First-principles data

SevenNet-l3i5 (machine-learned potential) gives a neutral vacant Zn site (Va_Zn) (next to 12 Zn) in AgZn4 [I4/mmm] (25-atom cell, Ag-rich) a ΔEf of 0.19 eV.

PBEsol+DMFT predicts that Y2MnNi4P3 [P-4m2] has a largest long-lived d-shell local moment in the paramagnetic state of 3.448 μ_B and a maximum instantaneous local moment of a d shell of 3.616 μ_B.

TPSS predicts that Hf4Pt2NiPdGe4 [Cm] has a calculated band-gap energy of 0.72 eV.

mBEEF gives La6RhTe2 [P-62m] a near-Fermi-level density of states (DOS, window half-width ≈ 0.4 eV) of 1.018 states/eV per atom.